{"compound": "copper diffusing along a symmetric Σ3 (112)[1-10] tilt boundary in FCC iridium", "method": "RPBE", "remark": "the same calculation in r2SCAN missed its lab check", "segregation energy from the Ir lattice interior, most stable bulk site as reference (negative = stable segregation) [eV]": -0.19}